Computed values

Within r²SCAN+SOC, the neutral point defect Sc_Ag in AgPtSc (P4/nmm) (24-atom cell, chemical potentials of the pure elements) (remark: doubtful: it includes the strain energy of another functional's geometry) is found to have a defect formation energy of 0.36 eV.